HSE06 predicts that the Ru interstitial (Ru(i)) in silicon (charge 0, spin 1, about Td symmetry, nucleus: Si with 4 Si at 2.35 to 2.36 Å, 5.93 Å from the atom with the most spin, mean of 12 alike) (remark: the isotropic part lacks core polarization) has an isotropic hyperfine constant a(²⁹Si) of -2.09 MHz and an anisotropic ²⁹Si hyperfine constant b (A∥ = a + 2b) of -0.29 MHz.